r2SCAN+rVV10 run on surface-hydroxylated α-Al₂O₃(0001) with bridge-bonded OH at an areal density of 15.3 nm⁻², band of the Hf-O stretch of O bonded to two Al and Hf (mixed with the Al-O stretch of O bonded to two Al and Hf; one mode per cell) at the reacting site before the step O-H* + O-HfCl3* → (O)2HfCl2* + HCl (earlier: HfCl4 binds at O-H and loses Cl as HCl), 1.4 nm² cell finished: mean bond distance of the stretching bonds = 1.979 Å, Cartesian interatomic force constant along the bond = 14.5 eV/Å², relative weight of the specified vibration in the band = 44 %
r2SCAN+rVV10 run on (101)-oriented alpha-cristobalite SiO₂ with 4.9 Q3 Si-OH surface sites per nm², band of the antisymmetric Si-O stretch of O bonded to two Si (one mode per cell) at the reacting site before the step Si-O-H* + HfCl4 → Si-O-HfCl3* + HCl (earlier: SiCl4 binds at O-H and loses Cl as HCl, then H2O replaces the grafted group's Cl with OH, releasing HCl (three times)), 1.6 nm² cell finished: mean bond distance of the stretching bonds = 1.606 Å, Cartesian interatomic force constant along the bond = 27.7 eV/Å²
rev-vdW-DF2 run on (2×1)-reconstructed Si(100) surface with each dimer capped by one OH and one H and all OH on the same side of the row, band of the Si-O stretch of O bonded to Mo and Si (mixed with the antisymmetric Mo-O stretch of O bonded to Mo and Si; the lower in wavenumber of 2 such; one mode per cell) at the reacting site after the step O-H* + O-MoO2Cl* → (O)2MoO2* + HCl (earlier: MoO2Cl2 binds at O-H and loses Cl as HCl), 1.2 nm² cell (remark: the product may have lower forms) finished: mean bond distance of the stretching bonds = 1.704 Å
rev-vdW-DF2 run on amorphous InGaZnO₄ surface with 6.9 OH groups per nm², band of the C-C stretch of CH3 bonded to C (mixed with the rock of CH3 bonded to C; antisymmetric N-C stretch of CH2 bonded to C and N; the higher in wavenumber of 2 such; one mode per cell) at the reacting site before the step O-H* + O-SiH2(NEt2)* → (O)2SiH2* + HNEt2 (earlier: SiH2(NEt2)2 binds at O-H and loses NEt2 as HNEt2), 1.2 nm² cell (remark: one small patch, and a learned potential made the glass) finished: mean bond distance of the stretching bonds = 1.526 Å
DFT-PBEsol run on a-Si₃N₄ with NH₂ and NH surface densities of 4.3 and 4.3 nm⁻², band of the antisymmetric N-H stretch of NH2 bonded to Si (the lower in wavenumber of 2 such; one mode per cell) at the reacting site before the step N-H* + SiMe3(NMe2) → N-SiMe3* + HNMe2, 1.2 nm² cell (remark: one small patch, and a learned potential made the glass) finished: mean bond distance of the stretching bonds = 1.025 Å
r2SCAN+rVV10 run on bare monoclinic HfO2(-111), band of the symmetric C-H stretch of CH3 bonded to Si (the lower in wavenumber of 2 such; one mode per cell) at the reacting site after the step SiMe3Cl → SiMe3* + Cl*, 1.3 nm² cell (remark: the product may have lower forms) finished: mean bond distance of the stretching bonds = 1.101 Å, Cartesian interatomic force constant along the bond = 28.4 eV/Å²
rev-vdW-DF2 run on clean (0001) surface of ruthenium, band of the symmetric C-H stretch of CH2 bonded to C and three Ru (one mode per cell) at the reacting site before the step Et* → CH2=CH2* + H* (earlier: Et is adsorbed alone), 1.0 nm² cell finished: mean bond distance of the stretching bonds = 1.161 Å
DFT-PBEsol run on H–Ge(111) (one Ge–H bond per surface Ge), band of the antisymmetric C-H stretch of CH3 bonded to N (the higher in wavenumber of 2 such; 3 modes per cell) at the reacting site after the step Ge-H* + Hf(NMe2)4 → Ge-Hf(NMe2)3* + HNMe2, 1.2 nm² cell (remark: the product may have lower forms) finished: mean bond distance of the stretching bonds = 1.103 Å
r2SCAN+rVV10 run on clean (110) surface of molybdenum, band of the symmetric Mo-C stretch of C bonded to three Mo, O and W (mixed with the symmetric Mo-O stretch of O bonded to C and three Mo; the lower in wavenumber of 2 such; one mode per cell) at the reacting site after the step W(CO)6 → W(CO)5* + CO*, 1.1 nm² cell (remark: the product may have lower forms) finished: mean bond distance of the stretching bonds = 2.326 Å, Cartesian interatomic force constant along the bond = 3.7 eV/Å², relative weight of the specified vibration in the band = 30 %